{"formula": "ZrN", "sg": "P6̄2m", "case": "under biaxial strain of -1.2% in the (0001) plane", "xc": "r²SCAN+rVV10", "density of electronic states g(E) within roughly 0.2 eV on either side of the Fermi level [states/eV per atom]": 0.627}
{"formula": "Hg6S2SeTe3", "sg": "P3m1", "xc": "PET-OMat-S (machine-learned potential)", "cell volume per atom [Å³ per atom]": 32.5}
{"formula": "SrBe₂PAs", "sg": "I4mm", "xc": "r²SCAN", "directional harmonic mean hole mass ⟨1/mh*⟩⁻¹ [m₀]": 0.233, "VRH shear modulus G [GPa]": 37.41, "VRH Young's modulus [GPa]": 95.34, "elastic stiffness coefficient c11 [GPa]": 175.0, "elastic stiffness coefficient c12 [GPa]": 11.87}
{"formula": "MgCdHgTe₃", "sg": "P3m1", "xc": "HSE06@PBE", "calculated E_gap [eV]": 1.08}
{"formula": "InAl₂Te₃", "sg": "C2/m", "xc": "rVV10", "formation enthalpy [eV atom⁻¹]": -0.34}
{"formula": "Zr₄ZnGa", "sg": "I422", "xc": "GGA-PBEsol", "cell volume per atom [Å³ per atom]": 19.5}
{"formula": "MgCu₂SiTe₃Se", "sg": "Cm", "xc": "GGA-PBEsol", "calculated Eg^dir [eV]": 0.667}
{"formula": "GaAl4P3As2", "sg": "R3m", "xc": "LDA", "directional harmonic mean hole mass ⟨1/mh*⟩⁻¹ [m₀]": 0.264}